a (001)-oriented LiKO surface in Cmce (slab thickness = 12.8 Å) was studied in HISS, where its calculated E$_{g}$ (direct) equals 3.871 eV.
Within TASK, a $\mathrm{Sb_{Ru}}$ center (site 2 of 3) in Ru$_{3}$Ca$_{2}$O$_{8}$ in P1 (substituted fraction x = 1/6) is found to have a net spin magnetization integrated over the cell of 5 μB and a maximum atom-resolved spin moment of 1.574 μB.